When a (10-10) slab of LaAg3In2 (P6_3/mmc) (t_film = 4.1 Å) is calculated with PBEsol, the density of electronic states g(E) within roughly 0.2 eV on either side of the Fermi level is 0.905 states/eV per atom.

When In5Al3Sb8 (Pm) is calculated with HSE06, the computed width of the largest electronic gap close to EF is 0.886 eV and the computed HOMO-LUMO gap is 0.886 eV.

When a (11-20) slab of Pb4SSe2Te (R3m) (t_film = 6.5 Å) is calculated with r²SCAN, the CBM depth below vacuum is 3.89 eV.

When a (110) film of HfFeRhAl (about 9 Å thick, with Ga for the outermost Al) is calculated with HSE06 (remark: doubtful), the electron work function is 4.12 eV.

When a (11-20) slab of CoPt3 (R-3m) (t_film = 13.6 Å) is calculated with PBEsol, the average nearest-neighbor distance is 2.563 Å, the height difference between the highest and lowest nuclei in the film is 12.08 Å and the min. internuclear distance is 2.392 Å.

When Zn substituting for Al in Pt3Al (P4/mbm) (12.5% Zn) is calculated with HSE06 (remark: doubtful: the k-mesh, or the interpolation on it, may be too coarse), the density of electronic states g(E) within roughly 0.4 eV on either side of the Fermi level is 0.426 states/eV per atom.

When Sn substituting for Nb in A15 Nb3Si (Pm-3n) (1 in 24) is calculated with r2SCAN+D3(BJ)-ATM, the substitution energy E_sub is 0.53 eV.

When the point defect Y_{i}⁰ in Mg3Y3PtCuAl (P3) (vs. pure elements, 27 atoms/cell) is calculated with HSE06 (remark: doubtful: it includes the strain energy of another functional's geometry), the energy of formation is 3.09 eV.

We ran SCAN0 on In2Ga14AsP15 (Pm) and found that its computed width of the largest electronic gap close to EF is 2.850 eV and its computed HOMO-LUMO gap is 2.850 eV.

We ran PBEsol on Co5Pt3Pd2 (P4/mmm) and found that its density of electronic states g(E) within roughly 0.4 eV on either side of the Fermi level is 1.186 states/eV per atom, its spin polarization near EF is -62.88 %, its shear modulus (VRH average) is 117.2 GPa, its Young's modulus (Voigt–Reuss–Hill average) is 301.7 GPa, its c11 is 459.6 GPa and its c12 is 103.5 GPa.

We ran vdW-DF on Y2Cu2Ga (Cmmm) and found that its computed electronic band gap is 0.00 eV.

When the point defect Li_{Ag} (10-fold site) in Ag3Te2 (P2) (1 out of 18) is calculated with vdW-DF-cx, the density of electronic states g(E) within roughly 0.4 eV on either side of the Fermi level is 0.484 states/eV per atom.